initially bare Al(110), then modified (added Br: 2.2 per nm²), recoil ejection of AlBr from the surface, kick along the outward normal to the group AlBr as a whole, which has 7 Al-Al bonds to the surface and whose Al lies 2.31 Å below the highest atom, 0.90 nm² cell at 0 K / r²SCAN molecular dynamics (remark: this method missed its lab check on differences between elements' cohesive energies; the threshold for a recoil of one of its atoms alone could be quite different) / minimum recoil energy for ejection: 2.72 eV / threshold recoil energy as a multiple of the removal energy without relaxation: 1.12